Computed values

Calculations on NiPtCu (No. 107) with r²SCAN yield a resistivity–mean free path product along the worst axis of 8.50 ×10⁻¹⁶ Ω m² and a spin polarization of the current of 43 %.